formula & symmetry & system & theory & remark & heat of formation [eV per atom] & experiment \\
\hline
VRh$_2$Ga intermetallic & I4/mmm & - & r2SCAN & - & -0.6 & - \\
CaLaGa$_4$ intermetallic & F-43m & - & r2SCAN & - & -0.5 & - \\
BeCu$_2$GeSe$_4$ & I-42m & - & r2SCAN & - & -0.4 & - \\
Hf$_3$Pt intermetallic & Cmcm & - & optB86b-vdW & doubtful: it includes the strain energy of another functional's geometry & -0.6 & - \\
Sr$_2$Au$_6$In intermetallic & Fm-3m & - & TPSS & doubtful: it includes the strain energy of another functional's geometry & -0.4 & - \\
Ge$_2$H$_7$N$_3$O$_2$ & P-1 & - & HSE06+D3(BJ) & - & -0.1 & - \\
zinc indium iron oxide Zn$_3$InFeO$_6$ & R3m & - & PBEsol & - & -1.5 & - \\
titanium manganese selenide TiMnSe$_8$ & P422 & - & r2SCAN+rVV10 & doubtful: it includes the strain energy of another functional's geometry & -0.4 & - \\
TiAg$_4$Cu$_5$ intermetallic & P3m1 & - & LDA & doubtful: it includes the strain energy of another functional's geometry & 0.1 & - \\
Hg2Cd2S2TeSe & Cm & Cm order & r2SCAN & - & -0.4 & - \\
indium bismuth selenide In$_4$BiSe$_3$ & I4/mmm & - & HSE06 & doubtful: it includes the strain energy of another functional's geometry & -0.4 & - \\
copper germanium telluride & Immm & - & r2SCAN & - & 0.0 & Cu2GeTe3 (phase not stated): formation enthalpy = -92 kJ/mol (298 K, EMF) \\
Nb$_3$Si$_5$C$_8$ & P3m1 & - & HSE06 & doubtful: it includes the strain energy of another functional's geometry & 0.0 & - \\
ruthenium iridium nickel silicide RuIrNi$_4$Si$_6$ & Pmm2 & - & r2SCAN & - & -0.5 & - \\
BaCaSbH & P6$_3$mc & - & LAK & - & -0.9 & - \\
hafnium nickel arsenide HfNi$_2$As$_2$ & I4/mmm & - & PBEsol & - & -0.5 & - \\
Mg$_3$TeSe$_2$ & Immm & - & MS0 & - & -1.1 & - \\
Ba$_2$BiSbO$_6$ & R-3 & - & r2SCAN & - & -2.3 & - \\
silver copper oxide AgCuO & P2$_1$/m & - & WC & doubtful: it includes the strain energy of another functional's geometry & -0.2 & - \\
Pb$_6$Se$_5$Te & P-3m1 & - & rMS-RPBEl & doubtful: it includes the strain energy of another functional's geometry & -0.4 & - \\
chromium gallium fluoride CrGaF$_6$ & P3 & - & PBEsol & - & -2.6 & - \\
Hf$_2$SnGeO$_8$ & Cmmm & - & r2SCAN+rVV10 & doubtful: it includes the strain energy of another functional's geometry & -2.9 & - \\
NbAg$_2$ intermetallic & Immm & - & PBEsol & - & 0.2 & - \\
Ga4Si3GeO14 & R-3m & - & HSE06 & - & -2.1 & - \\